DFT results

| crystal | system | method | remark | mixing enthalpy ΔH_mix with respect to HfPtSe4 and HfPtS4 in the same 2D structure [meV atom⁻¹] |
|---|---|---|---|---|
| Hf2Pt2Se3S5 | sheet | r²SCAN+rVV10 | doubtful: it includes the strain energy of another functional's geometry | -20.60 |